Simulation summary

With r²SCAN+rVV10, we obtain for a surface Mo atom (bonded to 10 Mo, and to 2 C and Ru of the adsorbate; 0.1 Å above the adsorbate-free surface's top heavy atom; one of 2 alike) beside intact adsorbed (2,4-dimethylpentadienyl)(ethylcyclopentadienyl)ruthenium on bare Mo(110) (coverage 0.89 per nm²) (remark: partly dissociated, with a bond stretched by over 18%) a shortest bond length Mo-Mo of 2.67 Å, a longest bond length Mo-Mo of 3.26 Å, a shortest bond length Mo-C (to the adsorbate) of 2.23 Å, a longest bond length Mo-C (to the adsorbate) of 2.27 Å and a bond length Mo-Ru (to the adsorbate) of 2.68 Å.